AMSET (r2SCAN's bands fitted to HSE06's, with spin-orbit coupling) run on orthorhombic ZnAl2As4 (Pna2_1), temperature: 300, bands: hse06, carriers: holes, doping: 19 finished: hole mobility at 300 K (AMSET) = 172 cm2/V·s, hole drift mobility along the second-best axis at T = 300 K from AMSET = 141 cm2/V·s, relative contribution of polar optical phonons to hole scattering in the pure crystal at 300 K = 93 %, Fröhlich scattering rate for holes in the pristine material at 300 K = 12.9 per ps, AMSET-calculated mobility at 300 K for a hole concentration of 10¹⁹ cm⁻³ = 94 cm2/V·s, p-type conductivity at p = 10¹⁹ cm⁻³ and 300 K (AMSET) = 151 S/cm
AMSET (r2SCAN's bands fitted to HSE06's, with spin-orbit coupling) run on orthorhombic KTaN2 (Pna2_1), temperature: 300, bands: hse06, carriers: holes, doping: 19 finished: hole mobility at 300 K (AMSET) = 29 cm2/V·s, hole drift mobility along the second-best axis at T = 300 K from AMSET = 23 cm2/V·s, relative contribution of polar optical phonons to hole scattering in the pure crystal at 300 K = 93 %, Fröhlich scattering rate for holes in the pristine material at 300 K = 53.6 per ps, AMSET-calculated mobility at 300 K for a hole concentration of 10¹⁹ cm⁻³ = 23 cm2/V·s, p-type conductivity at p = 10¹⁹ cm⁻³ and 300 K (AMSET) = 37 S/cm